Simulation summary

compound, symmetry, system, theory, result
Sr4RuO6, No. 167, (12-32)-oriented surface, r²SCAN, surface energy 1.11 J/m²
CuZn9O10, P1, -, r²SCAN, shear modulus 39 GPa; Young's modulus 107 GPa
chalcopyrite AgInS2, -, (211)-oriented surface, r2SCAN+rVV10, surface energy 0.68 J/m²
LaAu2InO4, No. 2, -, r²SCAN, volume 15.5 Å³ per atom